* Ca2Ni3O8 [C2/m], (110)-oriented surface, 10.0 Å film: DFT (LDA) CBM depth below vacuum 5.23 eV
* Y3TaO7 [P-1], O-site Cl (Cl_O) (site 1 of 7), 1 in 28: r2SCAN+D3(BJ)-ATM (remark: doubtful: it includes the strain energy of another functional's geometry) substitutional energy 3.59 eV
* RbLiSe [P4/nmm], neutral H interstitial (H_i), 24-atom cell, from the pure elements: DFT-PBEsol formation energy 2.01 eV
* ordered Hf2.5Ti0.5Rh2 [P4/mmm], (110)-oriented surface, 9.2 Å film: DFT-HSE06 DOS within ~0.2 eV of EF 0.485 states/eV per atom
* LaPdHg [P-62m], (10-10)-oriented surface, 13.4 Å film: PET-OMAD-S (machine-learned potential) surface energy σ 1.01 J/m^2
* SrAuN [P4/nmm]: DFT-r2SCAN lattice parameter a 3.773 Å, lattice constant c 8.037 Å, mass density 8.666 g/cc, ⟨dNN⟩ 2.208 Å, mean shortest distance from Au to any other atom 2.038 Å
* AuSnBi [P3m1], (11-20) surface, 8.4 Å film: DFT-PBEsol workfunction 4.30 eV
* FePd2Cu, (100) thin film, about 8 Å thick ({110} on the underlying tetragonal axes), with Ni for the outermost Cu: DFT-PBEsol workfunction 4.84 eV